Calculated properties

Task: estimate the r2SCAN+rVV10 result for Te-site N in Bi3SbTe6 in R-3m (an ordered alloy, on the 6c site with 3 Bi neighbours at a mean 3.07 Å).
Answer: minimum N–Bi interatomic distance in charge state -1 2.24 angstrom and displacement of N from the lattice site in charge state -1 1.01 angstrom